Relaxed structures from a DFT study of S on O's site next to Y on Hf's site in HfO2 (P21/c); on the O site with 3 Hf at a mean 2.08 Å

They can include metastable forms, forms that only their symmetry keeps from distorting, and reference structures, such as a clean host or a free molecule. Many lattices were held, and may come from another functional. Learned potentials proposed many of the starting structures, and made any amorphous part.

A supercell with the defect (47 Hf, 95 O, 1 S and 1 Y atoms, net moment 1 μB), relaxed in HSE06:
144
Lattice="-4.2489 10.3633 -5.2169 4.2489 10.3633 5.2169 11.0918 -5.1816 -5.2374" pbc="T T T"
Hf 7.535 5.178 -8.877
O 6.068 6.471 -7.895
O 6.59 3.788 -7.704
O 6.6 9.062 -7.705
O 8.444 0.841 -7.023
O 3.326 6.021 -7.003
O 8.464 11.22 -7.025
O 8.376 5.873 -6.926
Hf 5.073 10.142 -6.755
Hf 5.039 4.971 -6.712
Hf 7.294 2.345 -6.287
Hf 2.186 7.562 -6.3
Hf 7.297 7.576 -6.343
O 9.04 3.417 -6.077
O 9.032 8.645 -6.067
O 9.056 -1.762 -6.047
O 3.9 3.44 -6.005
O -1.179 8.603 -6.04
O 3.91 8.631 -6.032
O 10.852 1.285 -5.361
O 10.838 6.433 -5.368
O 10.836 -4.036 -5.267
O 5.731 1.245 -5.331
O 0.625 6.444 -5.326
O 5.724 6.436 -5.319
O 5.724 11.608 -5.347
O 10.838 11.595 -5.348
O 0.645 11.657 -5.315
O 6.211 3.923 -5.109
O 1.108 9.123 -5.109
O 6.22 9.092 -5.119
O 8.042 1.727 -4.417
O 2.928 6.917 -4.403
O 8.035 6.926 -4.441
O 2.933 12.112 -4.416
O 8.004 12.069 -4.438
Hf 9.769 2.808 -4.165
Hf 9.761 7.989 -4.166
Hf 9.696 13.106 -4.164
Hf 9.774 -2.391 -4.133
Hf 4.642 2.805 -4.125
Hf -0.477 8.001 -4.148
Hf 4.654 7.978 -4.143
Hf 4.666 13.173 -4.146
Hf -0.174 13.291 -4.111
Hf 6.871 0.203 -3.702
Hf 12.01 0.253 -3.717
Hf 1.743 5.404 -3.693
Hf 6.876 5.406 -3.713
Hf 11.984 5.398 -3.716
Hf 1.788 10.579 -3.695
Hf 6.853 10.557 -3.701
Hf 11.97 10.564 -3.715
Hf 6.876 15.756 -3.707
O 8.6 4.33 -3.456
O -1.664 9.552 -3.468
S -2.433 12.521 -3.498
O 8.579 -0.879 -3.434
O 3.463 4.307 -3.388
O 3.499 9.507 -3.427
O 8.592 9.5 -3.44
O 3.525 14.705 -3.427
O 8.593 14.667 -3.423
O 10.42 6.519 -2.751
O 5.31 1.333 -2.723
O 10.421 1.35 -2.747
O 0.183 6.548 -2.725
O 5.313 6.523 -2.721
O 0.257 11.724 -2.714
O 5.305 11.693 -2.737
O 10.4 11.68 -2.736
O 5.314 16.883 -2.733
O 0.61 3.927 -2.575
O 5.807 -1.341 -2.513
O 5.791 3.849 -2.512
O 10.897 3.851 -2.531
O 0.656 9.044 -2.515
O 5.793 9.026 -2.504
O 10.893 9.02 -2.52
O 0.758 14.247 -2.487
O 5.805 14.196 -2.509
O 2.51 0.762 -1.772
O 7.61 0.862 -1.822
O 2.483 6.029 -1.782
O 7.615 6.047 -1.818
O 12.715 6.035 -1.822
O 2.517 11.219 -1.796
O 7.608 11.223 -1.816
O 2.532 16.415 -1.791
Hf 9.339 4.975 -1.555
Hf 4.226 -0.215 -1.537
Hf -0.915 4.982 -1.529
Hf 4.234 4.982 -1.522
Hf -0.881 10.132 -1.53
Hf 9.33 10.142 -1.547
Hf 4.232 10.151 -1.524
Hf 4.249 15.325 -1.53
Hf -0.891 15.354 -1.54
Y 1.321 2.442 -1.13
Hf 6.475 2.384 -1.117
Hf 11.524 2.376 -1.116
Hf 1.327 7.568 -1.094
Hf 6.447 7.565 -1.093
Hf 11.564 7.555 -1.103
Hf 1.348 12.733 -1.067
Hf 6.435 12.727 -1.083
Hf 1.333 17.914 -1.079
O 8.203 3.437 -0.844
O 13.25 3.44 -0.834
O 3.059 8.636 -0.823
O 8.173 8.634 -0.828
O 3.065 13.817 -0.815
O 3.215 3.444 -0.709
O 9.994 6.433 -0.136
O 4.879 6.463 -0.106
O 4.88 11.622 -0.129
O 10.479 3.926 0.093
O 5.531 4.006 0.099
O 0.232 9.124 0.09
O 5.361 9.113 0.114
O 10.482 9.106 0.086
O 0.241 14.277 0.101
O 5.367 14.294 0.093
O 0.202 19.373 0.108
O 0.188 4.002 0.154
O 7.207 6.937 0.791
O 12.285 6.909 0.799
O 2.034 6.976 0.812
O 2.055 12.092 0.804
O 7.167 12.092 0.829
O 2.05 17.278 0.823
Hf 3.792 7.999 1.08
Hf 8.933 7.997 1.067
Hf 3.787 13.175 1.075
Hf 6.073 5.464 1.537
Hf 6.014 10.567 1.548
O 2.786 4.532 1.72
O 2.608 9.501 1.794
O 7.759 9.494 1.781
O 2.572 14.668 1.798
O 4.395 11.666 2.441
O 4.484 6.554 2.514
O 4.918 9.032 2.729
Hf 3.346 10.142 3.684
